When a two-dimensional crystal of P2WO8 (P-3m1, trigonal) (1L) is calculated with TASK, the ionization potential is 10.36 eV.